Simulation summary

We ran PBEsol on Si: silicon with 2 O added, structure c19fe1 and found that its net change in energy since the start is 0.44 eV.